DFT results

[r2SCAN+rVV10] Cs5TlI6 [#12]: 5p orbital population per Cs atom (occupied states) = 6.0, mean energy of the filled cesium 5p states measured from the valence band edge = -7.18 eV, 6s orbital population per Tl atom (occupied states) = 2.0, mean energy of the filled thallium 6s states measured from the valence band edge = -3.60 eV, 6p orbital population per Tl atom (occupied states) = 0.9, 5p orbital population per I atom (occupied states) = 5.7
[r2SCAN+rVV10] Na3CeSb2Te6 [#12]: 5d orbital population per Ce atom (occupied states) = 1.8, 4f orbital population per Ce atom (occupied states) = 1.2, mean energy of the filled cerium 4f states measured from the valence band edge = -0.13 eV, 5s orbital population per Sb atom (occupied states) = 2.0, mean energy of the filled antimony 5s states measured from the valence band edge = -8.85 eV, 5p orbital population per Sb atom (occupied states) = 2.6
[r2SCAN+rVV10] CaAg3Te3 [#148]: 4d orbital population per Ag atom (occupied states) = 9.9, barycentre of the filled part of the Ag 4d band referenced to the Fermi energy = -3.96 eV, 5s orbital population per Te atom (occupied states) = 1.8, barycentre of the filled part of the Te 5s band referenced to the Fermi energy = -10.93 eV, 5p orbital population per Te atom (occupied states) = 4.9, barycentre of the filled part of the Te 5p band referenced to the Fermi energy = -2.24 eV
[r²SCAN] Ag2F3 [R-3c]: 4d orbital population per Ag atom (occupied states) = 9.6, barycentre of the filled part of the Ag 4d band referenced to the Fermi energy = -1.97 eV, 2p orbital population per F atom (occupied states) = 5.7, barycentre of the filled part of the F 2p band referenced to the Fermi energy = -3.99 eV